clean Ru(0001) surface, reaction Hf(NMe2)4 → C8H23HfN4* + H* (by C-H scission; Hf(NMe2)4 = tetrakis(dimethylamido)hafnium) at a full inhibitor layer of pyridine (bound by pyridine → pyridine*; 2.5 per nm²), less one molecule per cell,, A = 1.57 nm², P = 10 Pa by transition-state theory on r2SCAN+rVV10 (remark: not checked against measurements; assumes that the H is carried off; other bonds change too; the inhibitors move aside, over an unknown barrier; with estimated vibrations) => log10 of net reaction events per site per second at 150 °C, disregarding competing reactions 4.1, log10 of net reaction events per site per second at 250 °C, disregarding competing reactions 4.1, log10 of net reaction events per site per second at 350 °C, disregarding competing reactions 3.6
bare W(110), reaction WCl5 → WCl4* + Cl* at a full inhibitor layer of bis(dimethylamino)dimethylsilane (bound by SiMe2(NMe2)2 → SiC4H12N* + C2H6N*; 1.3 per nm²), 1.48 nm² cell, gas at 10 Pa by transition-state theory on r2SCAN+rVV10 (remark: not checked against measurements; from a constrained structure, not a true saddle; the adsorbed precursor is ionized, so this holds only at about one per cell; the rate leaves out the wait in a deeper state, so may be far too fast; the top may be a constrained point on the way into the layer; with estimated vibrations) => log10 of net reaction events per site per second at 250 °C, disregarding competing reactions 4.1, log10 of net reaction events per site per second at 400 °C, disregarding competing reactions 4.0, log10 of net reaction events per site per second at 550 °C, disregarding competing reactions 4.0
amorphous SiO₂ with 4.1×10¹⁴ OH/cm², reaction O-H* + Ru(EtCp)2 → O-Ru(EtCp)* + EtCpH (Ru(EtCp)2 = bis(ethylcyclopentadienyl)ruthenium) at a full inhibitor layer of butyltrihydroxysilane (bound by Si(nBu)(OH)3 + H* → SiC4H11O2* + H2O; 2.8 per nm²), A = 1.45 nm², P = 10 Pa by transition-state theory on HSE06-D3(BJ)//r2SCAN+rVV10 (remark: not checked against measurements; from a constrained structure, not a true saddle; one patch of a glass that a learned potential made; the slab has a lower form; with estimated vibrations) => log10 of net reaction events per site per second at 150 °C, disregarding competing reactions -34.0, log10 of net reaction events per site per second at 250 °C, disregarding competing reactions -28.1, log10 of net reaction events per site per second at 350 °C, disregarding competing reactions -24.1
amorphous HfO₂ with 6.7×10¹⁴ OH/cm², reaction OH* + CF3C2H4SH → C3H4F3S* + H2O, A = 1.19 nm², P = 10 Pa by transition-state theory on r2SCAN+rVV10 (remark: this method missed its lab check on sticking probabilities; one patch of a glass that a learned potential made; the product can fall back, so it assumes a further step that takes 1 s; with estimated vibrations) => log10 of net reaction events per site per second at 150 °C, disregarding competing reactions -2.8, log10 of net reaction events per site per second at 250 °C, disregarding competing reactions -3.5, log10 of net reaction events per site per second at 350 °C, disregarding competing reactions -2.6, log10 of net reaction events per site per second at 450 °C, disregarding competing reactions -1.9
non-crystalline Si₃N₄ with 4.3 surface NH₂ and 4.3 surface NH per square nanometer, reaction N-[C3H7Cl2Si]* + HfCp(NMe2)3 → N-Hf(C5H5)(NMe2)2* + [C3H7Cl2Si]NMe2 (HfCp(NMe2)3 = (cyclopentadienyl)tris(dimethylamido)hafnium) at a full inhibitor layer of trichloro(propyl)silane (bound by Si(nPr)Cl3 + H* → SiC3H7Cl2* + HCl; 2.6 per nm²), A = 1.16 nm², P = 10 Pa by transition-state theory on ωB97M-V//r2SCAN+rVV10 (remark: not checked against measurements; from a constrained structure, not a true saddle; its edge-sharing tetrahedra may be unusually reactive; one patch of a glass that a learned potential made; the final products' energy is unknown; the slab has a lower form; with estimated vibrations) => log10 of net reaction events per site per second at 150 °C, disregarding competing reactions -77.5, log10 of net reaction events per site per second at 250 °C, disregarding competing reactions -63.5, log10 of net reaction events per site per second at 350 °C, disregarding competing reactions -54.0
amorphous Al₂O₃ with 7.2×10¹⁴ OH/cm², reaction AlMe3 → AlMe2* + Me* (AlMe3 = trimethylaluminium) at a full inhibitor layer of (dimethylamino)trimethylsilane (bound by SiMe3(NMe2) + H* → SiC3H9* + C2H7N; 2.7 per nm²), A = 1.11 nm², P = 10 Pa by transition-state theory on ωB97M-V//r2SCAN+rVV10 (remark: not checked against measurements; a higher saddle may lie on the way; no saddle was found; one patch of a glass that a learned potential made; the product can fall back, so it assumes a further step that takes 1 s; the products lie above the transition state; the slab has a lower form; with estimated vibrations) => log10 of net reaction events per site per second at 150 °C, disregarding competing reactions -15.7, log10 of net reaction events per site per second at 250 °C, disregarding competing reactions -15.7, log10 of net reaction events per site per second at 350 °C, disregarding competing reactions -15.7
clean Cu(111) surface, reaction Ru(tmm)(CO)3 → Ru(CO)3* + tmm* (Ru(tmm)(CO)3 = tricarbonyl(trimethylenemethane)ruthenium) at a full inhibitor layer of hexanethiol (bound by HexSH → C6H13S* + ½ H2; 6.1 per nm²), A = 1.48 nm², P = 10 Pa by transition-state theory on r2SCAN+rVV10 (remark: not checked against measurements; from a constrained structure, not a true saddle; the final products' energy is unknown; the inhibitors move aside, over an unknown barrier; with estimated vibrations) => log10 of net reaction events per site per second at 150 °C, disregarding competing reactions -90.8, log10 of net reaction events per site per second at 250 °C, disregarding competing reactions -73.5, log10 of net reaction events per site per second at 350 °C, disregarding competing reactions -61.7
TiN(100) (clean surface), reaction [C4H9S]* + Mo(MeCp)(CO)2(NO) → [C4H9S]Mo(MeCp)(CO)(NO)* + CO (Mo(MeCp)(CO)2(NO) = dicarbonyl(methylcyclopentadienyl)(nitrosyl)molybdenum) at a full inhibitor layer of butanethiol (bound by BuSH → C4H9S* + ½ H2; 5.6 per nm²), less one molecule per cell,, A = 1.78 nm², P = 10 Pa by transition-state theory on rev-vdW-DF2//r2SCAN+rVV10 (remark: not checked against measurements; an unconfirmed saddle; other bonds change too; the reference layer relaxed to a lower form; with estimated vibrations) => log10 of net reaction events per site per second at 150 °C, disregarding competing reactions -27.9, log10 of net reaction events per site per second at 250 °C, disregarding competing reactions -23.3, log10 of net reaction events per site per second at 350 °C, disregarding competing reactions -20.1